Calculated properties

ZnTe (space group F-43m), F migration by the interstitial mechanism, path: the lowest for long-range travel, charge -1; HSE06 (remark: not checked against measurements); migration barrier Em 0.88 eV; pressure derivative of the migration barrier, dE_m/dP -1.1 Å^3; lowest slope of migration energy vs. tensile biaxial strain in the (001) plane among hop orientations -54 meV/%; dE_m/dε for in-plane biaxial strain, (001) plane (ε > 0 in tension, max. over orientations) 32 meV/%; lower limit over orientations of the slope of hopping barrier versus tensile strain, uniaxial loading along [110] -71 meV/%; upper limit over orientations of the slope of hopping barrier versus tensile strain, uniaxial loading along [110] 18 meV/%
diffusion of the interstitial O along the coincidence interface of tetragonal MoSi2(110) with Ru(0001), matched at 7:19 surface cells, rotated by 4.2°, Ru strained by 1.6% and 1.3%; r2SCAN (remark: this method missed its lab check; an idealized interface); diffusion barrier along [-111] 1.31 eV; Em in the plane, perpendicular to [-111] 1.31 eV; lowest-direction migration energy relative to bulk 0.45 eV; migration barrier in the easiest direction minus the bulk's, plus the segregation energy -1.32 eV
HfN (hafnium nitride) (space group No. 225), vacancy-assisted Fe migration, replacing hafnium, with a hafnium-site vacancy as its partner; optB86b-vdW on r2SCAN geometries (remark: not checked against measurements; activation energies built on it missed their lab check); Em (3D) 3.08 eV; E_saddle,max (solute hops) − E_min (solute–vacancy pair) 3.08 eV
ZrSi2 (zirconium disilicide) (space group No. 63), vacancy-assisted Os migration, substitutional on the Zr site, bound to V_Zr, lattice parameters c < a < b; r2SCAN (remark: not checked against measurements; an upper bound; activation energies built on it missed their lab check); barrier to migration parallel to the (010) plane 3.63 eV; E_saddle,max (solute hops) − E_min (solute–vacancy pair) 2.29 eV
diffusion of the O self-interstitial in bulk monoclinic HfO2, q = -2 e; PBEsol (remark: the same calculation in r2SCAN missed its lab check; no finite-size charge correction); migration activation energy 0.22 eV
Ni3Si (trinickel silicide) (space group No. 221), migration of the Mg interstitial; RPBE on r2SCAN geometries (remark: not checked against measurements); Em (3D) 1.62 eV; dissolution energy of Mg at the rate-limiting saddle point (reference: bulk magnesium) 5.13 eV
NbB2 (niobium diboride) (space group No. 191), vacancy-assisted Au migration, replacing niobium, with a niobium-site vacancy as its partner; optB86b-vdW on r2SCAN geometries (remark: not checked against measurements; activation energies built on it missed their lab check); barrier to migration parallel to the (001) plane 5.61 eV; upper bound on the migration barrier for three-dimensional diffusion 7.93 eV; E_saddle,max (solute hops) − E_min (solute–vacancy pair) 5.61 eV
TiSi (titanium monosilicide) (space group No. 62), vacancy-assisted Sb migration, on the Si site, paired with a V_Si, axes b < c < a; r2SCAN (remark: not checked against measurements; activation energies built on it missed their lab check); diffusion barrier along [010] 3.94 eV; upper bound on the migration barrier for three-dimensional diffusion 4.21 eV; E_saddle,max (solute hops) − E_min (solute–vacancy pair) 0.53 eV
ZrB2 (zirconium diboride) (space group No. 191), vacancy-assisted Ti migration, replacing zirconium, with a zirconium-site vacancy as its partner; PBEsol on r2SCAN geometries (remark: not checked against measurements; activation energies built on it missed their lab check); barrier to migration parallel to the (001) plane 5.98 eV; upper bound on the migration barrier for three-dimensional diffusion 8.42 eV; E_saddle,max (solute hops) − E_min (solute–vacancy pair) 5.47 eV
ZrN (zirconium nitride) (space group No. 225), vacancy-assisted Ir migration, replacing zirconium, with a zirconium-site vacancy as its partner; r2SCAN (remark: not checked against measurements; activation energies built on it missed their lab check); Em (3D) 2.60 eV; E_saddle,max (solute hops) − E_min (solute–vacancy pair) 2.60 eV
diffusion of the Ti vacancy along the Σ17 (410)[001] symmetric tilt grain boundary in rock-salt TiN; r2SCAN (remark: not checked against measurements); diffusion barrier along [001] 2.99 eV; diffusion barrier along [1-40] 3.69 eV; lowest-direction migration energy relative to bulk -0.88 eV; migration barrier in the easiest direction minus the bulk's, plus the segregation energy -1.48 eV
Nb2N (space group P-31m), Mg migration by the vacancy mechanism, on Nb's site, paired with a vacancy of Nb; RPBE on r2SCAN geometries (remark: not checked against measurements; activation energies built on it missed their lab check); barrier to migration parallel to the (001) plane 3.11 eV; upper bound on the migration barrier for three-dimensional diffusion 3.58 eV; E_saddle,max (solute hops) − E_min (solute–vacancy pair) 1.41 eV
diffusion of the pair of substitutional Mg and a vacancy on Si sites along the (131) twin boundary in C54 TiSi2, with a the shortest axis and c the longest; r2SCAN (remark: not checked against measurements); diffusion barrier along [10-1] 1.66 eV; Em in the plane, perpendicular to [10-1] 2.48 eV; lowest-direction migration energy relative to bulk 0.56 eV; migration barrier in the easiest direction minus the bulk's, plus the segregation energy -1.22 eV
NbAl3 (space group I4/mmm), Zn migration by the vacancy mechanism, on Al's site, paired with a vacancy of Al; RPBE on r2SCAN geometries (remark: not checked against measurements; activation energies built on it missed their lab check); barrier to migration parallel to the (001) plane 1.03 eV; upper bound on the migration barrier for three-dimensional diffusion 1.22 eV; E_saddle,max (solute hops) − E_min (solute–vacancy pair) 1.03 eV
Ag (silver) (space group No. 225), V_Ag-mediated Al_Ag diffusion, path: the lowest for long-range travel; PBEsol; migration barrier Em 0.60 eV
VN (space group P-6m2), Si migration by the vacancy mechanism, on N's site, paired with a vacancy of N; RPBE on r2SCAN geometries (remark: not checked against measurements; a structure wasn't relaxed in its final electronic state; an upper bound; activation energies built on it missed their lab check); barrier to migration parallel to the (001) plane 3.38 eV; upper bound on the migration barrier for three-dimensional diffusion 4.29 eV; E_saddle,max (solute hops) − E_min (solute–vacancy pair) 1.61 eV
diffusion of the interstitial C in bulk RhAl; RPBE (remark: the same calculation in r2SCAN missed its lab check); migration activation energy 0.47 eV
diffusion of the interstitial B along the Σ5 (310)[001] symmetric tilt grain boundary in L12 Al3Sc; r2SCAN (remark: not checked against measurements); diffusion barrier along [001] 0.91 eV; diffusion barrier along [1-30] 1.70 eV; lowest-direction migration energy relative to bulk -0.82 eV; migration barrier in the easiest direction minus the bulk's, plus the segregation energy -1.87 eV
Ti2AlN (space group No. 194), migration of the Cr interstitial; optB86b-vdW on r2SCAN geometries (remark: not checked against measurements); barrier to migration parallel to the (001) plane 0.31 eV; upper bound on the migration barrier for three-dimensional diffusion 4.85 eV; dissolution energy of Cr at the rate-limiting saddle point (reference: bulk chromium) 3.52 eV
TaC (tantalum carbide) (space group No. 225), vacancy-assisted In migration, replacing carbon, with a carbon-site vacancy as its partner; r2SCAN (remark: not checked against measurements; activation energies built on it missed their lab check); Em (3D) 3.11 eV; E_saddle,max (solute hops) − E_min (solute–vacancy pair) 2.83 eV
migration of F interstitials along the (110) twin boundary in NiSi with the MnP structure; r2SCAN (remark: not checked against measurements; a path might leave an antisite behind; some host atoms leave their sites in the lowest form); diffusion barrier along [001] 1.16 eV; diffusion barrier along [1-10] 1.16 eV; lowest-direction migration energy relative to bulk 0.48 eV; migration barrier in the easiest direction minus the bulk's, plus the segregation energy -0.38 eV
diffusion of the interstitial H along the Σ19 (331)[1-10] symmetric tilt grain boundary in diamond-cubic Si, q = -1 e; HSE06 (remark: not checked against measurements; no finite-size charge correction); diffusion barrier along [1-10] 0.22 eV
diffusion of the pair of substitutional C and a vacancy on Si sites in bulk tetragonal WSi2; PBEsol (remark: the same calculation in r2SCAN missed its lab check); migration activation energy 1.92 eV
Ta (space group P42/mnm), Cr migration by the interstitial mechanism; RPBE on r2SCAN geometries (remark: not checked against measurements; activation energies built on it missed their lab check); diffusion barrier along [001] 1.16 eV; Em (3D) 1.29 eV
MoSi2 (molybdenum disilicide) (space group No. 139), vacancy-assisted La migration, replacing silicon, with a silicon-site vacancy as its partner; r2SCAN (remark: not checked against measurements; activation energies built on it missed their lab check); barrier to migration parallel to the (001) plane 1.94 eV; upper bound on the migration barrier for three-dimensional diffusion 3.06 eV; E_saddle,max (solute hops) − E_min (solute–vacancy pair) 0.12 eV
cubic BAs (space group F-43m), Zr migration by the vacancy mechanism, path: the lowest for long-range travel, on B's site, paired with a vacancy of B, charge -2; PBEsol (remark: not checked against measurements); migration barrier Em 2.38 eV
diamond (carbon), V_C-mediated Bi_C diffusion, path: the lowest for long-range travel, charge -1; PBEsol (remark: depends on the cell's size); migration barrier Em 10.04 eV
Ru2Al3 (space group I4/mmm), Zn migration by the vacancy mechanism, on Al's site, paired with a vacancy of Al; r2SCAN (remark: not checked against measurements; an upper bound; activation energies built on it missed their lab check); barrier to migration parallel to the (001) plane 0.92 eV; upper bound on the migration barrier for three-dimensional diffusion 3.34 eV; E_saddle,max (solute hops) − E_min (solute–vacancy pair) 0.47 eV
V2AlC (vanadium aluminum carbide) (space group No. 194), vacancy-assisted Zr migration, replacing aluminum, with an aluminum-site vacancy as its partner; r2SCAN (remark: not checked against measurements; an upper bound; activation energies built on it missed their lab check); barrier to migration parallel to the (001) plane 0.92 eV; E_saddle,max (solute hops) − E_min (solute–vacancy pair) 0.78 eV
TaB2 (space group P6/mmm), Nb migration by the vacancy mechanism, on Ta's site, paired with a vacancy of Ta; RPBE on r2SCAN geometries (remark: not checked against measurements; activation energies built on it missed their lab check); barrier to migration parallel to the (001) plane 5.93 eV; upper bound on the migration barrier for three-dimensional diffusion 7.90 eV; E_saddle,max (solute hops) − E_min (solute–vacancy pair) 5.75 eV
diffusion of the interstitial N along the coincidence interface of tetragonal MoSi2(110) with N-terminated TiN(111), 4:9 coincidence cell, rotation angle 0.1°, TiN strained by 0.9% and 0.6%; PBEsol (remark: the same calculation in r2SCAN missed its lab check; an idealized interface); diffusion barrier along [-111] 1.39 eV; Em in the plane, perpendicular to [-111] 1.39 eV; lowest-direction migration energy relative to bulk 0.45 eV; migration barrier in the easiest direction minus the bulk's, plus the segregation energy -2.42 eV
RuAl (space group Pm-3m), Cd migration by the vacancy mechanism, on Al's site, paired with a vacancy of Al; RPBE on r2SCAN geometries (remark: not checked against measurements; a structure wasn't relaxed in its final electronic state; an upper bound; activation energies built on it missed their lab check); Em (3D) 3.26 eV; E_saddle,max (solute hops) − E_min (solute–vacancy pair) 3.16 eV